| compound | symmetry | case | functional | remark | E$_{surf}$ [J m-2] |
|---|---|---|---|---|---|
| ScHfTaO$_6$ (1 0 0) | P4$_2$nm | t$_{film}$ = 7.2 Å | r²SCAN | - | 1.38 |
| WTi2VC4 | R3m | (11-20) surface, 4.5 Å film | HSE06 | doubtful: it includes the strain energy of another functional's geometry | 3.55 |
| ScIrCoSn (1 1 0) | F$\bar{4}$3m | t$_{film}$ = 8.9 Å | r²SCAN+rVV10 | doubtful: it includes the strain energy of another functional's geometry | 1.86 |
| Y$_3$PtAu$_2$In$_3$ (10$\bar{1}$0) | P$\bar{6}$2m | t$_{film}$ = 19.9 Å | vdW-DF3-opt1 | doubtful: it includes the strain energy of another functional's geometry | 1.52 |
| CrMo$_2$CN$_2$ (11$\bar{2}$0) | P$\bar{6}$m2 | t$_{film}$ = 7.0 Å | r²SCAN+rVV10 | - | 3.08 |
| YScAsTe (11$\bar{2}$0) | R3m | t$_{film}$ = 6.0 Å | optPBE-vdW | doubtful: it includes the strain energy of another functional's geometry | 1.12 |
| YbAgBi | P63mc | (11-20) surface, 9.6 Å film | PBEsol | - | 0.81 |
| Co2NiCu | P3m1 | (11-20) surface, 6.2 Å film | r²SCAN | - | 2.34 |
| Rh2O3 | Pbcn | (010) surface, 7.7 Å film | vdW-DF2 | doubtful: it includes the strain energy of another functional's geometry | 1.63 |
| Sc$_5$RhIn$_4$ (1 1 0) | P4/mmm | t$_{film}$ = 8.9 Å | HSE06 | doubtful: it includes the strain energy of another functional's geometry | 1.18 |
| YCuPb | P63mc | (10-10) surface, 15.8 Å film | PET-OMAD-S (machine-learned potential) | - | 1.36 |
| AgCu$_9$ (1 1 0) | P4/mmm | t$_{film}$ = 5.5 Å | r²SCAN+D3(BJ)-ATM | doubtful: it includes the strain energy of another functional's geometry | 1.81 |
| HgSe (1 0 0) | Pmmn | t$_{film}$ = 6.5 Å | r²SCAN | doubtful: it includes the strain energy of another functional's geometry | 0.20 |
| TaNb$_{11}$ (0 0 1) | Immm | t$_{film}$ = 14.8 Å | MACE-MPA-0 (machine-learned potential) | - | 2.23 |
| TaGa$_2$Al (1 0 0) | I4/mmm | t$_{film}$ = 15.2 Å | HSE06 | doubtful: it includes the strain energy of another functional's geometry | 1.77 |
| Mg$_3$Rh$_2$Cu (1 0 1) | P4/mmm | t$_{film}$ = 11.9 Å | r²SCAN | - | 1.71 |
| CaTi$_2$WO$_8$ (0 1 0) | C2/m | t$_{film}$ = 9.6 Å | HSE06 | - | 0.90 |
| CoPdP | P4/nmm | (100) surface, 7.1 Å film | MACE-MPA-0 (machine-learned potential) | - | 1.54 |
| Cs$_2$TaBr$_6$ (1 1 0) | Fm$\bar{3}$m | t$_{film}$ = 15.1 Å | HSE06 | doubtful: it includes the strain energy of another functional's geometry | 0.05 |
| LiAg$_3$Cl$_4$ (1 0 0) | I$\bar{4}$2m | t$_{film}$ = 8.7 Å | r²SCAN+D4+SOC | doubtful: it includes the strain energy of another functional's geometry | 0.39 |
| Sc$_5$PtAu$_4$ (1 0 1) | P4/mmm | t$_{film}$ = 9.9 Å | MACE-MPA-0 (machine-learned potential) | - | 1.24 |
| PdGaO$_2$ (11$\bar{2}$0) | R$\bar{3}$m | t$_{film}$ = 5.9 Å | SevenNet-0 (machine-learned potential) | - | 0.78 |
| Ta$_3$B$_2$ (1 0 1) | P4/mbm | t$_{film}$ = 5.8 Å | PBEsol | - | 3.94 |
| K$_2$Cd$_3$SnP$_4$ (0 1 0) | Cm | t$_{film}$ = 8.6 Å | HSE06 | doubtful: it includes the strain energy of another functional's geometry | 0.47 |